{"formula": "gamma-InSe", "case": "Co_i center, Δμi = 0 for all elements, relative to the elemental phases", "xc": "r²SCAN+rVV10 with HSE06 band edges", "remark": "a lower state may be missing; not checked against measurements", "defect formation energy E^f for a mid-gap Fermi level [eV]": 1.49, "lowest-formation-energy charge state at midgap [e]": 1}
{"formula": "zinc-blende InSb", "case": "vanadium-on-indium substitution, Δμi = 0 for all elements, relative to the elemental phases", "xc": "DFT-HSE06", "remark": "an unsure finite-size correction; a hybrid suits this metal reservoir poorly; not checked against measurements", "defect formation energy E^f for a mid-gap Fermi level [eV]": 0.54, "lowest-formation-energy charge state at midgap [e]": 0.00, "defect formation energy of the 0 charge state for EF at the valence band edge [eV]": 0.54}
{"formula": "monoclinic BiSbTe3", "sg": "P2/m", "case": "H_Te center, ordered alloy, 2n, first shell of 1 Sb plus 2 Bi averaging 3.04 Å, elemental-reservoir limit with zero chemical potential offsets", "xc": "r²SCAN+rVV10 with HSE06 band edges", "remark": "an unsure finite-size correction; a lower state may be missing; not checked against measurements", "defect formation energy E^f for a mid-gap Fermi level [eV]": 1.70, "lowest-formation-energy charge state at midgap [e]": 1}
{"formula": "Aurivillius-phase SrBi2Ta2O9", "sg": "Cmc21", "case": "Fe on Ta's site, with the pure elements as reservoirs", "xc": "DFT-HSE06", "remark": "a hybrid suits this metal reservoir poorly; not checked against measurements", "defect formation energy E^f for a mid-gap Fermi level [eV]": 6.48, "lowest-formation-energy charge state at midgap [e]": -2, "defect formation energy of the +2 charge state for EF at the valence band edge [eV]": 6.39, "defect formation energy of the -1 charge state for EF at the valence band edge [eV]": 9.27, "defect formation energy of the -2 charge state for EF at the valence band edge [eV]": 10.23, "defect formation energy of the -3 charge state for EF at the valence band edge [eV]": 13.54}
{"formula": "tetragonal InAlP2", "sg": "P-4m2", "case": "Mg_i center, Δμi = 0 for all elements, relative to the elemental phases", "xc": "DFT-HSE06", "remark": "a lower state may be missing; not checked against measurements", "defect formation energy E^f for a mid-gap Fermi level [eV]": 1.07, "lowest-formation-energy charge state at midgap [e]": 2, "defect formation energy of the +2 charge state for EF at the valence band edge [eV]": -1.20}
{"formula": "cubic MgZn7Se8", "sg": "F-43m", "case": "Mn_i center, chemically ordered alloy, elemental reservoirs (Δμi = 0 for all species)", "xc": "rev-vdW-DF2 with HSE06 band edges", "remark": "a lower state may be missing; not checked against measurements", "defect formation energy E^f for a mid-gap Fermi level [eV]": 1.62, "lowest-formation-energy charge state at midgap [e]": 2}
{"formula": "2H-MoSe2", "sg": "P63/mmc", "case": "Bi on Se's site, with the pure elements as reservoirs", "xc": "rev-vdW-DF2 with HSE06 band edges", "remark": "not checked against measurements", "defect formation energy E^f for a mid-gap Fermi level [eV]": 1.86, "lowest-formation-energy charge state at midgap [e]": -1}
{"formula": "cubic InAl3As4", "sg": "P-43m", "case": "La_Al center, chemically ordered alloy, elemental reservoirs (Δμi = 0 for all species)", "xc": "DFT-HSE06", "remark": "a hybrid suits this metal reservoir poorly; not checked against measurements", "defect formation energy E^f for a mid-gap Fermi level [eV]": -0.02, "lowest-formation-energy charge state at midgap [e]": 0.00, "defect formation energy of the 0 charge state for EF at the valence band edge [eV]": -0.02}
{"formula": "cubic InAl3P4", "sg": "P-43m", "case": "Ca_In center, chemically ordered alloy, elemental reservoirs (Δμi = 0 for all species)", "xc": "rev-vdW-DF2 with HSE06 band edges", "remark": "not checked against measurements", "defect formation energy E^f for a mid-gap Fermi level [eV]": -0.04, "lowest-formation-energy charge state at midgap [e]": -1}
{"formula": "rhombohedral Pb2ZrTiO6", "sg": "R3m", "case": "vanadium-on-lead substitution, site 3a, first shell 9 × O at 2.77 Å on average, μi = μi(elemental)", "xc": "rev-vdW-DF2 with HSE06 band edges", "remark": "not checked against measurements", "defect formation energy E^f for a mid-gap Fermi level [eV]": -1.07, "lowest-formation-energy charge state at midgap [e]": 3}
{"formula": "hexagonal La2O3", "case": "Li_La center, Δμi = 0 for all elements, relative to the elemental phases", "xc": "rev-vdW-DF2 with HSE06 band edges", "remark": "not checked against measurements", "defect formation energy E^f for a mid-gap Fermi level [eV]": 4.57, "lowest-formation-energy charge state at midgap [e]": -2}
{"formula": "cubic Al4Sb3As", "sg": "P-43m", "case": "I_As center, chemically ordered alloy, elemental reservoirs (Δμi = 0 for all species)", "xc": "rev-vdW-DF2 with HSE06 band edges", "remark": "not converged with the cell's size; not checked against measurements", "defect formation energy E^f for a mid-gap Fermi level [eV]": 1.70, "lowest-formation-energy charge state at midgap [e]": 2}
{"formula": "cubic Ga3AlP4", "sg": "P-43m", "case": "Sc_Al center, chemically ordered alloy, elemental reservoirs (Δμi = 0 for all species)", "xc": "rev-vdW-DF2 with HSE06 band edges", "remark": "not checked against measurements", "defect formation energy E^f for a mid-gap Fermi level [eV]": 0.13, "lowest-formation-energy charge state at midgap [e]": 0.00}
{"formula": "Ge4SeS3", "sg": "P-1", "case": "Al on Ge's site, an ordered alloy, on the 2i site with 3 S neighbours at a mean 2.44 Å, with the pure elements as reservoirs", "xc": "DFT-HSE06", "remark": "not checked against measurements", "defect formation energy E^f for a mid-gap Fermi level [eV]": -0.49, "lowest-formation-energy charge state at midgap [e]": 0.00, "defect formation energy of the +1 charge state for EF at the valence band edge [eV]": -1.28, "defect formation energy of the 0 charge state for EF at the valence band edge [eV]": -0.49, "defect formation energy of the -1 charge state for EF at the valence band edge [eV]": 0.34}